compound	symmetry	system	theory	remark	isotropic ²⁷Al hyperfine coupling a [MHz]	axial ²⁷Al hyperfine coupling b (A∥ = a + 2b) [MHz]
2H-aluminum nitride	-	substitutional P on the N site, charge +1, spin 1/2, about C3v symmetry, nucleus: Al with 3 N at 1.85 Å and 1 P at 2.42 Å, 2.42 Å from the atom with the most spin	r²SCAN on HSE06 geometries	the isotropic part lacks core polarization	-28.4	8.49
alpha-Al2O3	R-3c	P on O's site, charge 0, spin 1/2, about C2 symmetry, nucleus: Al with 5 O at 1.79 to 2.14 Å and 1 P at 2.24 Å, 2.24 Å from the atom with the most spin, mean of 2 alike	DD-PBE0 on HSE06 geometries	the isotropic part lacks core polarization	59.3	6.53
baddeleyite-type hafnia	-	pair made of substitutional Al on the Hf site and substitutional N on the O site, charge +3, spin 1/2, on the O site with 3 Hf at a mean 2.08 Å, about C1 symmetry, nucleus: Al with 4 O at 1.81 to 1.89 Å and 1 N at 1.92 Å, part of the defect, 1.92 Å from the atom with the most spin	DD-PBE0 on HSE06 geometries	the isotropic part lacks core polarization	17.6	4.01